Simulation summary

r²SCAN gives the 12 O atoms (those within 4 Å of the defect) at interstitial H (charge -1; as H on metal; nearest metals In at 1.7 Å, Ga at 1.8 Å, Ga at 2.5 Å, Zn at 3.1 Å and Ga at 3.4 Å) in amorphous In-Ga-Zn oxide (In:Ga:Zn = 1:2:1) (remark: not checked against measurements; a learned potential made the glass; usually not the lowest form at this charge; includes a lasting rearrangement of the glass; without the cell's charged background, about 0.2 eV higher per unit of positive charge) a site-averaged initial-state O 1s CLBE shift relative to the same sites without the defect of -0.05 eV.
r²SCAN gives the 11 O atoms (those within 4 Å of the defect) at an O vacancy (charge +2; the missing O was bonded to 1 In, 2 Ga and 1 Zn; nearest metals In at 2.3 Å, Ga at 2.3 Å, Ga at 2.4 Å, Zn at 2.9 Å and Ga at 3.0 Å) in amorphous 3:2:1 indium-gallium-zinc oxide (remark: not checked against measurements; a learned potential made the glass; without the cell's charged background, about 0.2 eV higher per unit of positive charge) a site-averaged initial-state O 1s CLBE shift relative to the same sites without the defect of 0.16 eV.